Calculated properties

formula	symmetry	method	result
La2GaTe	Cmcm	r²SCAN+rVV10	density 6.35 g/cm³; energy above competing phases 36 meV/atom; cohesive energy 4.75 eV/atom; states at Fermi level 0.34 per eV per atom
TlUO3	Pm-3m	harmonic phonons (r²SCAN, with PBEsol+U's Born charges)	mean force constant of Tl by r2SCAN 40 N/m; root-mean-square displacement of Tl along one axis at 298 K by r2SCAN 0.1193 Å; lowest frequency by r2SCAN among the optical phonons at the zone's centre and the waves that double the cell 48 cm⁻¹